Computed values

Mn-Ni-Ir-Pt compound MnNiIrPt (No. 47) by r2SCAN -> lowest optical phonon at the zone centre (negative if imaginary) 114.4 cm⁻¹
V-Ni compound VNi (No. 65) by HISS (remark: doubtful: it relaxed to a cell whose proportions differ from the given one's by over 8%) -> lowest optical phonon at the zone centre (negative if imaginary) -70.42 cm⁻¹
BaPdH2 (barium palladium hydride) (No. 166) by BEEF-vdW -> lowest optical phonon at the zone centre (negative if imaginary) 61.92 cm⁻¹
orthorhombic IrSi by PBEsol -> lowest optical phonon at the zone centre (negative if imaginary) 89.27 cm⁻¹
Ga2AlNP2 (No. 119), uniaxial [001] strain of -1.5% by r2SCAN -> lowest optical phonon at the zone centre (negative if imaginary) 114.3 cm⁻¹, mean lattice thermal conductivity at 300 K 27.59 W/(m K), lattice thermal conductivity across the c axis at 300 K 30.61 W/(m K), mean lattice thermal conductivity at 300 K with a single isotope of each element 28.26 W/(m K)
Ti-In-Zn compound Ti3InZn2 (No. 123) by PBEsol -> lowest optical phonon at the zone centre (negative if imaginary) 87.21 cm⁻¹, resistivity from phonons at 300 K (in the basal plane) 22.85 μΩ cm, resistivity from phonons at 300 K (along c) 46.30 μΩ cm, electron-phonon coupling constant λ 0.317, electrons' mean free path at 300 K 4.534 nm
ordered AlP0.8As0.2 (No. 44) by r2SCAN -> lowest optical phonon at the zone centre (negative if imaginary) 96.14 cm⁻¹, mean lattice thermal conductivity at 300 K 49.08 W/(m K), mean lattice thermal conductivity at 300 K with a single isotope of each element 49.08 W/(m K)
ordered In0.5Ga0.5S (No. 11), +0.8% (010) biaxial strain by MACE-MPA-0 (machine-learned potential) -> lowest optical phonon at the zone centre (negative if imaginary) 27.64 cm⁻¹
B4PAsSb2 (Pmm2), at 6 GPa by PET-MAD-S 1.6 (machine-learned potential) -> lowest optical phonon at the zone centre (negative if imaginary) 113.0 cm⁻¹
In2TeSSe (No. 9) by SevenNet-l3i5 (machine-learned potential) -> lowest optical phonon at the zone centre (negative if imaginary) 30.14 cm⁻¹
Ta-Al-Co compound Ta2AlCo5 (No. 21), uniaxial [100] strain of -1.2% by r2SCAN -> lowest optical phonon at the zone centre (negative if imaginary) 98.74 cm⁻¹
Pt-Pd-Ag-Zn compound PtPdAgZn (No. 47) by HSE06 -> lowest optical phonon at the zone centre (negative if imaginary) 86.92 cm⁻¹
CsGaNH (No. 156) by r2SCAN -> lowest optical phonon at the zone centre (negative if imaginary) 71.43 cm⁻¹, mean electronic relative permittivity 5.210, long-wavelength refractive index (mean over directions) 2.283, birefringence (extraordinary less ordinary index) 0.016
MoCu6Al (P4/mmm) by PBEsol -> lowest optical phonon at the zone centre (negative if imaginary) -56.71 cm⁻¹
Y3RhAl3Ge2 (P-62m) by PET-OMat-S (machine-learned potential) -> lowest optical phonon at the zone centre (negative if imaginary) 119.7 cm⁻¹
YLu3Zr2P6 (Amm2), -0.75% biaxial strain in the (010) plane by r2SCAN -> lowest optical phonon at the zone centre (negative if imaginary) 82.54 cm⁻¹
Co2PdPt5 (I4/mmm) by r2SCAN -> lowest optical phonon at the zone centre (negative if imaginary) 64.03 cm⁻¹
ZrSnSe2Te2 (P3m1) by r2SCAN+rVV10 -> lowest optical phonon at the zone centre (negative if imaginary) 21.05 cm⁻¹
ZrNbGe2Sb2 (No. 99) by rev-vdW-DF2 -> lowest optical phonon at the zone centre (negative if imaginary) 95.14 cm⁻¹
zinc-blende GaSb (F-43m), +3.6% shear strain between [001] and [110] by r2SCAN -> lowest optical phonon at the zone centre (negative if imaginary) 218.3 cm⁻¹
CsRbHCl (No. 160) by r2SCAN -> lowest optical phonon at the zone centre (negative if imaginary) 50.70 cm⁻¹
L12 TaRh3, +2.4% uniaxial deformation along [001], cell otherwise fixed by HISS+SOC -> lowest optical phonon at the zone centre (negative if imaginary) 114.2 cm⁻¹
Ta-Nb-Cu-Al compound TaNbCuAl3 (No. 160), uniaxial [1-100] strain of -1% by r2SCAN -> lowest optical phonon at the zone centre (negative if imaginary) 128.5 cm⁻¹
La-Au-Ag compound LaAu4Ag2 (No. 139) by PBEsol -> lowest optical phonon at the zone centre (negative if imaginary) 51.06 cm⁻¹, resistivity from phonons at 300 K (in the basal plane) 23.30 μΩ cm, resistivity from phonons at 300 K (along c) 24.91 μΩ cm, electron-phonon coupling constant λ 0.404, electrons' mean free path at 300 K 6.521 nm
Mo-Rh-Cu compound MoRhCu4 (No. 216) by PET-OMAD-S (machine-learned potential) -> lowest optical phonon at the zone centre (negative if imaginary) 85.33 cm⁻¹
AgIr7 (P4/mmm), -1.5% biaxial strain in the (110) plane by r2SCAN -> lowest optical phonon at the zone centre (negative if imaginary) 51.60 cm⁻¹
CdGeTeO6 (No. 149) by r2SCAN -> lowest optical phonon at the zone centre (negative if imaginary) 130.2 cm⁻¹, mean electronic relative permittivity 3.766, long-wavelength refractive index (mean over directions) 1.941, birefringence (extraordinary less ordinary index) -0.141
Lu2Ga2P2SbAs (No. 3) by HSE06 -> lowest optical phonon at the zone centre (negative if imaginary) 27.63 cm⁻¹
CsAuMnTe2 (cesium gold manganese telluride) (No. 67) by HSE06 (remark: not the ground state) -> lowest optical phonon at the zone centre (negative if imaginary) 14.39 cm⁻¹
Sr3Cr2O6 (strontium chromium oxide) (No. 139) by rigid-ion Morse (force field) -> lowest optical phonon at the zone centre (negative if imaginary) 72.22 cm⁻¹
BiSeBr (No. 11), +3.38% [010]/[100] shear strain by r2SCAN+D3(BJ) -> lowest optical phonon at the zone centre (negative if imaginary) 29.21 cm⁻¹
Cs2SCl4IBr (No. 107) by MACE-MPA-0 (machine-learned potential) -> lowest optical phonon at the zone centre (negative if imaginary) 16.09 cm⁻¹